First-principles data

PBEsol gives the band of the Ge-N stretch of NH2 bonded to Ge (mixed with the wag of NH2 bonded to Ge; the higher in wavenumber of 2 such; one mode per cell) at the reacting site after the step NH3(g) → NH2* + H* (at the two atoms of one dimer (bare Ge and bare Ge)) on otherwise hydrogen-saturated 2×1 silicon (001) surface (supercell cross-section 2.4 nm²) (remark: the product may have lower forms) a mean internuclear distance r of the bonds taking part in the stretch of 1.859 Å.

LDA gives Hf0.5Zr0.5O2 in space group Pca2₁ (No. 29) ((001) thin film, in-plane biaxial strain 0%, one Hf16Zr16O64 quasirandom supercell, homogeneous ferroelectric switching with the path passing through the tetragonal polymorph) (remark: the same calculation in r2SCAN+rVV10 missed its lab check; real films switch at far lower fields) a forward intrinsic coercive field (maximum-slope estimate from the switching path) of 14.6 MV/cm and an Ec,int from the path's maximum slope, backward direction of 14.6 MV/cm.

r2SCAN predicts that an O atom (bonded to 2 Ga and 1 Zn; 2.69 Å from the defect) at interstitial H (charge -1; as a hydroxyl; nearest metals Ga at 2.4 Å, In at 2.6 Å, Zn at 2.9 Å, Ga at 3.1 Å and Ga at 3.3 Å) in a-InGaZnO (In:Ga:Zn = 1:1:2) (remark: such values missed their lab check; a learned potential made the glass; metals trap two of the electrons, and in HSE06 such forms are almost never as stable as charge +1; includes a lasting rearrangement of the glass) has a C_Q(¹⁷O) of -4.79 MHz and an EFG tensor asymmetry of 0.26.

rev-vdW-DF2 gives RuCl(CO)3* → Ru(CO)3* + Cl* on the Al-terminated RuAl(100) surface (remark: this method puts whole depositions too far uphill) a reaction energy relative to isolated adsorbed species, without coadsorbate interactions of -1.30 eV.

r2SCAN predicts that an O atom (bonded to 4 In at 2.12 to 2.29 Å) in a-InGaZnO (In:Ga:Zn = 5:1:3) (defect-free, melt-quenched sample 4) (remark: such values missed their lab check; a learned potential made the glass) has a C_Q(¹⁷O) of 4.06 MHz and an EFG tensor asymmetry of 0.28.

PBEsol ΔSCF on HSE06 geometries gives a Si atom (bonded to 2 O at 1.62 to 1.65 Å and 2 Si at 2.39 to 2.40 Å; 0.3 Å into the Si0.75Ge0.25 from the Si0.75Ge0.25/SiO2 interface at the channel's lower face) in a stack of HfO2/SiO2 gate stack on Si0.75Ge0.25(001) biaxially strained to Si (remark: atoms' shifts narrowly missed their lab check; one small model of the interface; the alloy is an ordered stand-in; the frozen core made Si's shifts 12% too large in test molecules) a ΔEB(Si 2p) referenced to the average line position inside the Si0.75Ge0.25 of 1.66 eV, a Si 2p XPS shift (initial-state part, referenced to the average peak position inside the Si0.75Ge0.25) of 0.99 eV and a Si 2p final-state shift vs. the mean BE inside the Si0.75Ge0.25 layer of 0.67 eV.

LAK ΔSCF on r2SCAN geometries gives a Ti atom (bonded to 1 H at 1.85 Å and 5 N at 2.01 to 2.18 Å; bonded to the added H; in the electrode's outer plane) at interstitial H (1.7 Å into the monoclinic HfO2(010) from the electrode's outer plane) in a stack of metal-insulator-metal stack of monoclinic (010) HfO2 with (001) TiN electrodes (remark: atoms' shifts narrowly missed their lab check; one small model of the interface; the stack has a lower, rebuilt form; includes a wider rearrangement of the stack; atoms move off their sites) a Ti 2p core-level shift relative to the same atom in the defect-free structure of -0.15 eV.

HSE06 ΔSCF on r2SCAN+rVV10 geometries predicts that a surface Hf atom (bonded to 5 O, and to F of the adsorbate; 1.2 Å below the adsorbate-free surface's top heavy atom) beside reacted ClF3 (split into ClF (on O) and 2 × F (on Hf)) on bare monoclinic HfO2(-111) (coverage 0.76 per nm²) (remark: its lab check passed, but had no case like this; other products may be lower; less sure for a transition metal in a compound) has a Hf 4f7/2 binding energy shift relative to the substrate peak of 0.39 eV.

r2SCAN on PBEsol geometries gives random substitution of carbon by hydrogen in TaC [Fm-3m, cubic] (concentration 24% on the carbon sublattice, 12.0 per 100 sites overall) an approximate relative contribution of tantalum to the PDOS at EF of 89 %, an approximate relative contribution of carbon to the PDOS at EF of 11 % and an approximate relative contribution of hydrogen to the PDOS at EF of 0.0 %.

r2SCAN+rVV10 gives TiO2:Mg (anatase, 1 Mg_Ti and 1 Mg_int in 8 formula units) (relaxed to zero stress, lowest-energy configuration sampled, SG P1) (remark: not checked against measurements) a shortest lattice parameter of 3.816 Å, a middle value of the three lattice constants of 3.919 Å, a longest lattice parameter of 9.309 Å, a formula-unit volume of 34.80 Å^3 and a maximum deviation of the atoms from their ideal crystallographic positions of 0.51 Å.

harmonic transition-state theory on optB88-vdW//rev-vdW-DF2 predicts that the reaction Al(CH3)(Cp)* → Al(CH3)* + (Cp)* on Al-terminated Al3Ti(110) (remark: the same calculation in rev-vdW-DF2 missed its lab check on barriers) has a log10 kf(200 °C) in s⁻¹ of 10.5, a log10 kf(300 °C) in s⁻¹ of 10.9, a log10 kf(400 °C) in s⁻¹ of 11.2 and a log10 of the site-normalized backward rate constant in s⁻¹ at unit coverages, 300 °C of 8.9.

r2SCAN+rVV10 gives an m-Hf0.5Zr0.5O2 (111) slab in vacuum (P21/c, 5 cation layers) (Hf and Zr on alternate atomic planes, top and bottom surfaces each with 1 × (2 Cl in place of one O) per 49 Å² cell) (remark: not checked against measurements) a mean cation–O bond length for 4-coordinate O at the surface of 2.18 Å, an average q_Bader of surface O bound to 4 cations of -1.35 e, an average bond length d of surface Cl atoms with 1 cation neighbor of 2.47 Å and a ⟨q_Bader⟩ for surface Cl coordinated by 1 cation of -0.68 e.

r2SCAN+rVV10//rev-vdW-DF2 predicts that the reaction Ni(dmap)* → Ni* + dmap* on Al/Ni-terminated NiAl(110) (dmap: 1-dimethylamino-2-propoxide) (remark: the same calculation in rev-vdW-DF2 missed its lab check) has an activation energy from the adsorbed reactant of 0.94 eV.

RPBE//rev-vdW-DF2 predicts that the reaction Ru(CH2CHCHCH2)(PhEt)* → Ru(CH2CHCHCH2)* + PhEt* on Ru(0001) (PhEt: ethylbenzene) has an activation energy from the adsorbed reactant of 0.08 eV and a transition-state energy referenced to the vapour-phase reactant of -0.32 eV.

ωB97X-D3(BJ) gives gaseous In(C5Me5)⁻ (doublet, anion of: (pentamethylcyclopentadienyl)indium) (remark: the ion is at best metastable) a shortest centre–ligand In–C bond distance of 2.871 Å and a maximum In–C distance (central atom to ligand) of 2.975 Å.

r2SCAN + transition-state theory with a kT/h prefactor predicts that an O₂Si-back-bonded Si dangling bond near the SiO2/Si(110) interface (1.4 Å into the amorphous SiO2 from interface 1, total charge 0, reaction: Si• + HCl → Si-Cl + H) (remark: one path at one site in one model; not checked against measurements) has a log10 of the ZPE-corrected forward rate constant in s⁻¹ at 125 °C of 6.9, a log10 of the ZPE-corrected forward rate constant in s⁻¹ at 400 °C of 9.6, a log10 of the ZPE-corrected reverse rate constant in s⁻¹ at 125 °C of 4.5 and a log10 of the ZPE-corrected reverse rate constant in s⁻¹ at 400 °C of 8.2.

r2SCAN gives F on the O site neighboring a vacancy on the O sublattice in tetragonal GeO2 (ground-state configuration in each charge state) (remark: not checked against measurements) a relaxation volume in charge state 0 of 9.4 Å^3.

r2SCAN on HSE06 geometries gives Al on the Ga site neighboring interstitial N in GaN (charge state +2, total spin 1/2, approximate point group C1) a total spin population on the Al atoms of 0.01 electrons, a total spin population on the Ga atoms of 0.08 electrons and a total spin population on the N atoms of 0.91 electrons.

ωB97M-V with measured sublimation enthalpies and rev-vdW-DF2's formation energy of the solid gives the reaction 3 [Al(N(CH3)2)3]2(g) + Ru(CO)5(g) → RuAl6(s) + 9 HN(CH3)2(g) + 9 CH3NCH2(g) + 5 CO(g) (remark: this method missed its lab check) an enthalpy change of the reaction at 298 K of 21.41 eV.

rev-vdW-DF2 on r2SCAN+rVV10 geometries predicts that one H2O molecule in amorphous Si4O5N2 (at one cell's bottleneck, in a ring of 8 Si, 4 N and 4 O atoms, centred 1.59 Å from the nearest atom of the undisturbed glass, closest contact H to O 1.38 Å) (remark: not checked against measurements; a learned potential made the glass; for the intact gas, which may also react with the glass) has an activation energy of permeability (peak of the lowest-barrier path across the glass, gas-phase reference) of 1.13 eV and an energy barrier for diffusion along the easiest path through the glass (highest point minus lowest-energy site) of 1.88 eV.

optB88-vdW//rev-vdW-DF2 predicts that CH3CHCH2_ad → CH3CCH2_ad + H_ad on Al-terminated γ-TiAl (110) (remark: the same calculation in rev-vdW-DF2 missed its lab check) has an activation energy from the adsorbed reactant of 0.60 eV and a transition-state energy referenced to the vapour-phase reactant of 0.15 eV.

rev-vdW-DF2//r2SCAN+rVV10 gives the reaction HfCp(NMe2)3 → C11H22HfN3* + H* (by C-H scission; HfCp(NMe2)3 = (cyclopentadienyl)tris(dimethylamido)hafnium) at a full inhibitor layer of diethyl sulfide (bound by Et2S → C2H5S* + C2H5*; 2.7 per nm²), less one molecule per cell, on clean tungsten (110) surface (simulation cell cross-section 1.48 nm²) (remark: not checked against measurements; the inhibitors move aside, over an unknown barrier) a ΔE_rxn (separated reactants → adsorbed products) of -1.18 eV.

RPBE predicts that Ta/Pt(111) (single adatom) (remark: the same calculation in r2SCAN+rVV10 missed its lab check on barriers) has an activation energy for adatom hopping along the easiest direction of 0.226 eV.

scalar-relativistic LDA gives the isolated neutral Al–Br diatomic system (lowest-energy state found, with respect to the isolated atoms) (remark: not checked against measurements) a pair potential V(r) at r = 0.5 Å of 931.9 eV, a pair potential V(r) at r = 0.6 Å of 536.2 eV, a pair potential V(r) at r = 0.7 Å of 311.3 eV, a pair potential V(r) at r = 0.8 Å of 190.2 eV, a pair potential V(r) at r = 0.9 Å of 122.5 eV and a pair potential V(r) at r = 1 Å of 81.67 eV.